Calculated properties

compound; symmetry; case; theory; surface energy [J/m2]
Ge2SbAuTe5; P3m1; (11-20) surface, 8.5 Å film; PET-OMAD-S (machine-learned potential); 0.38